Calculated properties

* Ga4In2AuAgLa2 in #5, -0.8% biaxial strain in the (001) plane: r2SCAN meta-GGA longest distance from Au to its first shell of neighbours 2.697 Å, strain normal to the (001) plane 0.647 %
* Al2RhTi in #187: r2SCAN meta-GGA elastic constant C13 108.4 GPa, elastic constant C33 267.2 GPa, elastic constant C44 103.3 GPa, Poisson's ratio (Hill average) 0.264, longitudinal speed of sound in a polycrystal 6.617 km/s, transverse speed of sound in a polycrystal 3.746 km/s
* PtS2 in #186: HSEsol calculated smallest direct gap 1.841 eV
* Cu3Ti in #225: r2SCAN meta-GGA volume 12.6 Å³ per atom